{"compound": "3C-SiC", "space_group": "F-43m", "system": "Fe on Si's site, neutral, 1e20 defects/cm³", "method": "HSE06 (partly with r2SCAN force constants) + T-matrix and Boltzmann transport", "remark": "the same calculation in r2SCAN missed its lab check; from a small supercell, whose images affect the defect strongly", "average phonon-defect scattering rate at 2 THz due to the mass difference only [ns⁻¹]": 0.070, "average phonon-defect scattering rate at 3 THz due to the mass difference only [ns⁻¹]": 0.42, "average phonon-defect scattering rate at 4 THz due to the mass difference only [ns⁻¹]": 1.7, "average phonon-defect scattering rate at 6 THz due to the mass difference only [ns⁻¹]": 21, "average phonon-defect scattering rate at 8 THz due to the mass difference only [ns⁻¹]": 96, "average phonon-defect scattering rate at 12 THz due to the mass difference only [ns⁻¹]": 41}
{"compound": "corundum (aluminum oxide)", "system": "substitutional antimony on the aluminum site (Sb_Al), charge +2, no free-carrier scattering, 1e20 defects/cm³", "method": "r2SCAN + T-matrix and Boltzmann transport", "remark": "this method missed its lab check on dopants that give free carriers", "average phonon-defect scattering rate at 2 THz due to the mass difference only [ns⁻¹]": 1.2, "average phonon-defect scattering rate at 3 THz due to the mass difference only [ns⁻¹]": 11, "average phonon-defect scattering rate at 4 THz due to the mass difference only [ns⁻¹]": 100, "average phonon-defect scattering rate at 6 THz due to the mass difference only [ns⁻¹]": 150, "average phonon-defect scattering rate at 8 THz due to the mass difference only [ns⁻¹]": 78, "average phonon-defect scattering rate at 12 THz due to the mass difference only [ns⁻¹]": 43}
{"compound": "C", "space_group": "Fd-3m", "system": "Mo on C's site, charge -1, 1 unpaired electron, no free-carrier scattering, 1e20 defects/cm³", "method": "r2SCAN + T-matrix and Boltzmann transport", "remark": "this method missed its lab check on dopants that give free carriers; leaves out scattering by the defect's spin or reorientation; rough, as its electronic state depends on the k-points; the force constants are rough", "average phonon-defect scattering rate at 4 THz due to the mass difference only [ns⁻¹]": 3.3, "average phonon-defect scattering rate at 6 THz due to the mass difference only [ns⁻¹]": 40, "average phonon-defect scattering rate at 8 THz due to the mass difference only [ns⁻¹]": 610, "average phonon-defect scattering rate at 12 THz due to the mass difference only [ns⁻¹]": 140, "average phonon-defect scattering rate at 16 THz due to the mass difference only [ns⁻¹]": 65, "average phonon-defect scattering rate at 24 THz due to the mass difference only [ns⁻¹]": 76}
{"compound": "indium gallium zinc oxide", "space_group": "R3m", "system": "substitutional chromium on the gallium site (Cr_Ga), ordered model, charge +1, 2 unpaired electrons, no free-carrier scattering, 1e20 defects/cm³", "method": "r2SCAN + T-matrix and Boltzmann transport", "remark": "this method missed its lab check on dopants that give free carriers; leaves out scattering by the defect's spin or reorientation; the real, disordered material conducts heat much less well", "average phonon-defect scattering rate at 0.5 THz due to the mass difference only [ns⁻¹]": 0.00036, "average phonon-defect scattering rate at 1 THz due to the mass difference only [ns⁻¹]": 0.0056, "average phonon-defect scattering rate at 1.5 THz due to the mass difference only [ns⁻¹]": 0.029, "average phonon-defect scattering rate at 2 THz due to the mass difference only [ns⁻¹]": 0.087, "average phonon-defect scattering rate at 3 THz due to the mass difference only [ns⁻¹]": 0.17, "average phonon-defect scattering rate at 4 THz due to the mass difference only [ns⁻¹]": 0.83}